First-principles data

| Formula | Space group | Method | Specific heat at constant volume at 298 K [J/g·K] |
|---|---|---|---|
| Ag2HgSiS4 | Pmn21 | r2SCAN | 0.313 |